DFT results

FePd8Al2 (C2/m, #12) / DFT (r2SCAN) / stiffness matrix element C44: 64.3 GPa / stiffness matrix element C55: 27.4 GPa / stiffness matrix element C66: 77.2 GPa / stiffness matrix element C15: -18.7 GPa / stiffness matrix element C25: 17.7 GPa / stiffness matrix element C35: 8.2 GPa
Sc6RuBi2 (P-62m, #189) / DFT (r2SCAN) / absorptive part ε2 of the interband dielectric function averaged from 800 to 2500 nm: 31
BaAgGaGe2 (I-4m2) / DFT (r2SCAN) / density of states at the Fermi level: 0.20 per eV per atom
La2LuSbO7 (Imma, #74) / DFT (r2SCAN) / distance between the nearest antimony and oxygen atoms: 1.98 angstrom / distance between the nearest lutetium and oxygen atoms: 2.20 angstrom / distance between the nearest lanthanum and oxygen atoms: 2.31 angstrom
Na6VO5Br (F-43m, #216) / DFT (r2SCAN) / zz component of the Na electric-field-gradient tensor in its principal axis system: 2.51 ×10²¹ V/m² / asymmetry parameter η of the Na EFG tensor: 0.42 / size of the Na NMR quadrupolar coupling CQ: 6.31 MHz / highest Na NQR frequency: 3.25 MHz / zz component of the V electric-field-gradient tensor in its principal axis system: 0.00 ×10²¹ V/m² / zz component of the Br electric-field-gradient tensor in its principal axis system: 0.00 ×10²¹ V/m²
La3Pd2PtSn3 (P-62m, #189) / DFT (r2SCAN) / average volume of lanthanum atoms by Bader partitioning: 22.2 Å3 / average volume of palladium atoms by Bader partitioning: 25.0 Å3 / average volume of platinum atoms by Bader partitioning: 24.6 Å3 / average volume of tin atoms by Bader partitioning: 24.9 Å3
Zn4MnSe5 (Cm) / hybrid DFT (HSE06) / calculated band gap: 2.53 eV
Cr3GaC2 (P63/mmc, #194) / DFT (r2SCAN) / formation energy from the elements: -0.06 eV/atom
LaIr2Zn2B (P4/mmm, #123) / DFT (r2SCAN) / formation energy from the elements: -0.63 eV/atom
La6CoNiSn2 (I4/mmm) / DFT (r2SCAN) / distance between the nearest lanthanum and cobalt atoms: 2.52 angstrom / distance between the nearest lanthanum and nickel atoms: 2.52 angstrom / distance between the nearest lanthanum and tin atoms: 3.76 angstrom
La2PdGe3 (Pmm2, #25) / DFT (r2SCAN) / plasma frequency: 2.86 eV / RMS Fermi velocity: 4.82 ×10⁵ m/s / electrical resistivity times electron MFP: 30.9 ×10⁻¹⁶ Ω m² / plasma frequency along the direction where it is lowest: 2.34 eV / Drude plasma energy (maximum over directions): 3.28 eV / best-axis ρλ: 26.3 ×10⁻¹⁶ Ω m²
Fe2Co (P-3m1) / r2SCAN + SOC / μ_orb of Co (spins ∥ c): 0.073 μB / μ_orb of Co (spins ∥ a): 0.070 μB
Sc6IrAl3 (P21/m, #11) / DFT (r2SCAN) (remark: metallic, and in good metals electrons carry most of the heat) / Pugh's ductility index (B/G): 1.87 / longitudinal wave velocity: 5.58 km s⁻¹ / transverse speed of sound: 3.12 km s⁻¹ / vm: 3.47 km s⁻¹ / θD: 382 K / κ_min: 0.90 W/m·K
NaBiO2 (C2/c, #15) / DFT (r2SCAN) / stiffness matrix element C44: 25.4 GPa / stiffness matrix element C55: 47.0 GPa / stiffness matrix element C66: 14.7 GPa / stiffness matrix element C15: -7.1 GPa / stiffness matrix element C25: 0.9 GPa / stiffness matrix element C35: -9.2 GPa
Na4Yb2GeP4 (Cc) / DFT (r2SCAN) / net spin moment μS from a spin-orbit calculation: 0.01 μB per formula unit
Zr4AlGe7 (I-4m2, #119) / DFT (r2SCAN) / first-neighbor distance r(Ge–Ge): 2.63 angstrom / distance between the nearest aluminum and germanium atoms: 2.69 angstrom / distance between the nearest zirconium and germanium atoms: 2.74 angstrom